Simulation summary

alpha-aluminum(III) oxide [R3̄c], Ru_Al defect, charge 0, spin 1/2, about C3 symmetry, nucleus: O with 3 Al at 1.82 to 1.96 Å and 1 Ru at 2.01 Å, 2.01 Å from the atom with the most spin, mean of 3 alike by PBEsol on HSE06 geometries => isotropic ¹⁷O hyperfine coupling a -2.16 MHz, axial ¹⁷O hyperfine coupling b (A∥ = a + 2b) -6.02 MHz, quadrupole coupling eQVzz/h of ¹⁷O -2.97 MHz, net spin on the atom (in its Voronoi cell) 0.037 electrons
α-quartz silicon(IV) oxide [P3₂21], Hf_Si-Cuᵢ, charge 0, spin 1/2, about C1 symmetry, nucleus: O with 1 Si at 1.59 Å and 1 Hf at 1.98 Å, 2.64 Å from the atom with the most spin by PBEsol on HSE06 geometries (remark: this charge is never the stable one) => isotropic ¹⁷O hyperfine coupling a -35.0 MHz, axial ¹⁷O hyperfine coupling b (A∥ = a + 2b) -13.8 MHz, quadrupole coupling eQVzz/h of ¹⁷O -2.40 MHz, net spin on the atom (in its Voronoi cell) 0.102 electrons
monoclinic hafnium(IV) oxide [P2₁/c], Lu_Hf-Cuᵢ, charge +1, spin 1/2, about C1 symmetry, nucleus: O with 1 Cu at 1.90 Å, 2 Hf at 2.13 to 2.15 Å and 1 Lu at 2.28 Å, 1.9 Å from the atom with the most spin by DD-PBE0 on HSE06 geometries => isotropic ¹⁷O hyperfine coupling a -30.2 MHz, axial ¹⁷O hyperfine coupling b (A∥ = a + 2b) -16.9 MHz, quadrupole coupling eQVzz/h of ¹⁷O -3.88 MHz, net spin on the atom (in its Voronoi cell) 0.093 electrons
monoclinic zirconium(IV) oxide, Co_Zr defect, charge -2, spin 3/2, about C1 symmetry, nucleus: O with 3 Zr at 2.10 to 2.22 Å and 1 Co at 2.25 Å, 2.25 Å from the atom with the most spin by PBEsol on HSE06 geometries => isotropic ¹⁷O hyperfine coupling a -9.95 MHz, axial ¹⁷O hyperfine coupling b (A∥ = a + 2b) -3.14 MHz, quadrupole coupling eQVzz/h of ¹⁷O -0.84 MHz, net spin on the atom (in its Voronoi cell) 0.049 electrons
β-gallium sesquioxide [C2/m], Li_Ga-Ti_Ga, charge 0, spin 1/2, on the Ga site with 4 O at a mean 1.84 Å and the Ga site with 6 O at a mean 2.00 Å, about C1 symmetry, nucleus: O with 3 Ga at 1.85 to 2.00 Å, 2.51 Å from the atom with the most spin by PBEsol on HSE06 geometries => isotropic ¹⁷O hyperfine coupling a -23.2 MHz, axial ¹⁷O hyperfine coupling b (A∥ = a + 2b) -29.9 MHz, quadrupole coupling eQVzz/h of ¹⁷O 2.48 MHz, net spin on the atom (in its Voronoi cell) 0.185 electrons
hafnium zirconate [Pc], Sc_Hf defect, polar orthorhombic phase, Hf and Zr in alternate (001) planes, charge +1, spin 1, about C1 symmetry, nucleus: O with 2 Hf at 2.02 to 2.23 Å and 1 Zr at 2.17 Å, 2.56 Å from the atom with the most spin by DD-PBE0 on HSE06 geometries (remark: a lower, rearranged state exists) => isotropic ¹⁷O hyperfine coupling a -7.36 MHz, axial ¹⁷O hyperfine coupling b (A∥ = a + 2b) -8.62 MHz, quadrupole coupling eQVzz/h of ¹⁷O 1.96 MHz, net spin on the atom (in its Voronoi cell) 0.100 electrons